{"formula": "Cl-covered Si(001)-2×1", "case": "reaction SiH3(g) + Cl* → SiH3Cl(g) (abstraction by a radical) at a surface Ge atom next to Ge, 2.36 nm² cell", "xc": "r²SCAN+rVV10", "zero-point correction to the activation barrier (from the adsorbed state) [eV]": 0.00, "zero-point correction to the transition-state energy (relative to the separated reactants) [eV]": 0.03, "zero-point correction to the adsorption energy before reaction [eV]": 0.03, "zero-point correction to the reaction energy (from the separated reactants to the separated products) [eV]": 0.10}
{"formula": "otherwise H-covered Si(001) with a (2×1) reconstruction", "case": "reaction Cl* + H* → HCl(g) (recombinative desorption) with one atom from each of two neighbouring top atoms that aren't dimerised (SiH-Cl and SiH-H), in-plane supercell area 2.36 nm²", "xc": "r²SCAN+rVV10", "zero-point correction to the activation barrier [eV]": -0.09, "zero-point correction to the reaction energy (to the separated products) [eV]": -0.07}
{"formula": "bare (10-10) surface of β-Si3N4", "case": "etch step HCl(g) → Cl (on 1 Si) + H (on 1 N) (HCl splitting its H-Cl bond, starting over Si and N), A_cell = 1.32 nm²", "xc": "r²SCAN+rVV10", "zero-point correction to the activation barrier (from the adsorbed state) [eV]": -0.01, "zero-point correction to the transition-state energy (relative to the separated reactants) [eV]": 0.05, "zero-point correction to the adsorption energy before reaction [eV]": 0.06}
{"formula": "GaN(0001), with three Cl for every four top Ga atoms", "case": "etch step *GaCl + *N + HF(g) + H2O(g) → *GaCl-F + *N-H + H2O(g) (HF splitting its H-F bond over GaCl and N, with H2O as the proton's relay), site with one N atom initially bonded to four Ga atoms (1.93, 1.94, 1.95, 1.98 Å), 1.05 nm² surface cell", "xc": "r²SCAN+rVV10", "remark": "other bonds change too; the polar slab has an unscreened field; the saddle covers only a later part of the step", "zero-point correction to the activation barrier (from the adsorbed state) [eV]": -0.10, "zero-point correction to the transition-state energy (relative to the separated reactants) [eV]": 0.07}
{"formula": "low-cristobalite SiO2(101) with 4.9 single silanol groups per square nanometre", "case": "reaction O-AlEt2* + H2O + H2O → O-AlEt(OH)* + C2H6 + H2O (co-reactant's ligand exchange; following O-H* + AlEt3 → O-AlEt2* + C2H6; the grafted Al is bonded to one O and one OH of the surface), in-plane supercell area 1.63 nm²", "xc": "r²SCAN+rVV10", "zero-point correction to the activation barrier (from the adsorbed state) [eV]": -0.09, "zero-point correction to the transition-state energy (relative to the separated reactants) [eV]": 0.11, "zero-point correction to the co-adsorption energy of both molecules before reaction [eV]": 0.20, "zero-point correction to the reaction energy (from the separated reactants to the separated products) [eV]": 0.07}
{"formula": "stepped 4H-SiC(0001) surface with bilayer steps, H-terminated except at the reaction site", "case": "reaction C2H5* → H* + C2H4(g) (β-hydride elimination; the group's β H atom goes to the C atom that bore the alkyl) at two neighbouring atoms of a step's edge (C-C2H5 and C-H), in-plane supercell area 2.62 nm²", "xc": "r²SCAN+rVV10", "zero-point correction to the activation barrier [eV]": -0.21, "zero-point correction to the reaction energy (to the separated products) [eV]": -0.17}
{"formula": "amorphous AlOF", "case": "ligand transfer F* + Si(CH3)4 → CH3* + SiF(CH3)3, which hands CH3 to a top Al atom (originally bonded to 4 F and 2 O), 1.39 nm² slab cell", "xc": "r²SCAN+rVV10", "remark": "one site of one small amorphous model; the starting site has a lower form", "zero-point correction to the activation barrier (from the adsorbed state) [eV]": -0.02, "zero-point correction to the transition-state energy (relative to the separated reactants) [eV]": -0.02, "zero-point correction to the adsorption energy before reaction [eV]": 0}
{"formula": "anatase TiO2(101) without adsorbates", "case": "etch step *TiF + HF(g) → *TiF-F + H (on 1 O) (HF splitting its H-F bond; once the site has reacted with 1 HF), 1.16 nm² slab cell", "xc": "r²SCAN+rVV10", "zero-point correction to the activation barrier (from the adsorbed state) [eV]": -0.03, "zero-point correction to the transition-state energy (relative to the separated reactants) [eV]": 0.05, "zero-point correction to the adsorption energy before reaction [eV]": 0.08, "zero-point correction to the reaction energy (from the separated reactants to the product) [eV]": 0.09}
{"formula": "H-covered Ge(110)", "case": "reaction SiHCl3(g) + H* → SiHCl2* + HCl(g) (exchange with a surface group; the two bonds swap partners) at a surface Ge atom, in-plane supercell area 1.36 nm²", "xc": "r²SCAN+rVV10", "zero-point correction to the activation barrier (from the adsorbed state) [eV]": -0.07, "zero-point correction to the transition-state energy (relative to the separated reactants) [eV]": -0.06, "zero-point correction to the adsorption energy before reaction [eV]": 0.01, "zero-point correction to the reaction energy (from the separated reactants to the separated products) [eV]": -0.04}
{"formula": "fluorine-terminated m-HfO2(-111) with a F surface density of 18.3 nm⁻²", "case": "ligand transfer F* + SiCl3(CH3) → Cl* + SiFCl2(CH3), which hands Cl to a top Hf atom (originally bonded to 5 F and 3 O), 1.31 nm² slab cell", "xc": "r²SCAN+rVV10", "remark": "the starting site has a lower form; the surface is metastable, as it has a lower form", "zero-point correction to the activation barrier (from the adsorbed state) [eV]": 0.01, "zero-point correction to the transition-state energy (relative to the separated reactants) [eV]": 0.03, "zero-point correction to the adsorption energy before reaction [eV]": 0.02}
{"formula": "clean Si(001)-(2×1) capped with a single atomic layer of As", "case": "reaction Sb (adatom) + As (top layer) → Sb (top layer) + As (adatom) (an adatom's exchange into the top layer), in-plane supercell area 2.36 nm²", "xc": "r²SCAN+rVV10", "zero-point correction to the activation barrier [eV]": -0.02, "zero-point correction to the reaction energy [eV]": -0.01}